First-principles data

InGaSb2 [Pmn21] was studied in GGA-PBEsol, where its volume per atom equals 31.5 Å³ per atom.
Within GGA-PBE, a neutral P interstitial in triclinic indium gallium aluminum phosphide (InGa3Al2P6) [P1, no. 1] (24-atom supercell) is found to have a max. displacement of host atoms of 1.048 Å.
the (100) orthorhombic hafnium orthosilicate surface [Pmn21, no. 31] (6.0 Å thin film) was studied in HSE06@PBE, where its calculated lowest direct bandgap equals 5.815 eV.
the (11-20) trigonal CuInSSe surface [P3m1, no. 156] (8.0 Å thin film) was studied in MS2 (remark: doubtful: it includes the strain energy of another functional's geometry), where its γ_surf equals 0.23 J m-2.
the (11-20) rhombohedral intermetallic PdAuAl4 surface [R-3m, no. 166] (6.4 Å thin film) was studied in LDA, where its work function equals 4.73 eV.
tetragonal scandium aluminum nitride (ScAlN2) [I41/amd, no. 141] was studied in GGA-PBE, where its calculated Eg equals 0.90 eV.
Within r²SCAN, the (110) surface of L10 MnGa [P4/mmm] (11.5 Å film) (remark: doubtful: it includes the strain energy of another functional's geometry) is found to have a γ_surf of 1.22 J m-2.
A sheet of TiSSe [P3m1] (3 layers) was studied in PBE+D3(BJ), where its cleavage energy equals 0.56 J m-2.
Within PET-OMat-S (machine-learned potential), W2Re2S4Te3Se [Pm] (remark: doubtful: it includes the strain energy of another functional's geometry) is found to have a heat of formation of -0.28 eV atom⁻¹.
monoclinic zirconium tin sulfide (ZrSnS4) [P2/m, no. 10] was studied in PBE+D3(BJ), where its incompressibility equals 35 GPa.
Within GGA-PBEsol, a neutral missing Pd atom in rhombohedral intermetallic PdZnAl4 [R-3m, no. 166] (24-atom simulation cell, with respect to the elemental phases) is found to have a formation energy E_f of 3.18 eV.
Within vdW-DF-cx, a nanosheet of germanium monoarsenide is found to have a conduction band minimum below the vacuum level of 3.88 eV.
Within GGA-PBE, the (11-20) rhombohedral Si3C surface [R3m, no. 160] (13.2 Å thin film) is found to have a calculated Eg of 0.00 eV.
Within r²SCAN, a slab cut parallel to the (111) plane of calcium difluoride (about 9 Å thick, with bromine in place of the outermost fluorine) is found to have a conduction band minimum below the vacuum level of 3.08 eV.
Within GGA-PBEsol, the (100) orthorhombic TiGeO4 surface [Pmn21, no. 31] (5.8 Å thin film) is found to have an average distance from each atom to its closest neighbor of 1.806 Å, a film thickness t from the outermost nuclear positions of 5.621 Å and a min. internuclear distance of 1.785 Å.
Within GGA-PBEsol, monoclinic scandium aluminum gallium nitride (Sc2Al3GaN6) [Cm, no. 8] is found to have a heat of formation of -1.33 eV atom⁻¹.
YScAl2N4 [Cmmm] was studied in GGA-PBEsol, where its volume per atom equals 10.9 Å³ per atom.
the (110) beta-mercuric sulfide surface (12.5 Å thin film) was studied in r²SCAN+rVV10 (remark: doubtful: it includes the strain energy of another functional's geometry), where its γ_surf equals 0.33 J m-2.
Within GGA-PBE, the (100) C49 titanium disilicide surface (7.0 Å thin film) is found to have a work function of 4.26 eV. Experiment gives TiSi2 (Fddd) a work function of 4 eV.
Within PET-OMAD-S (machine-learned potential), the (001) surface of SnF2 [P41212] (15.0 Å film) is found to have a γ_surf of 0.28 J m-2.
Within GGA-PBEsol, cubic Li8SO3 [Pm-3m, no. 221] is found to have a low-frequency dielectric constant of 9.9.
orthorhombic In4PAs2Sb [Cmmm, no. 65] was studied in r²SCAN, where its volume per atom equals 23.7 Å³ per atom.
Within LDA, the (010) face of orthorhombic zirconium titanium silicide (ZrTiSi4) [Amm2, no. 38] (7.1 Å thin film) is found to have a work function of 4.57 eV.
the (10-10) wurtzite aluminium nitride surface (13.5 Å thin film) was studied in HSE06@PBE, where its calculated Eg equals 3.97 eV. Measurements on bulk AlN (wurtzite, P63mc) find a band gap of 6.2 eV (298 K).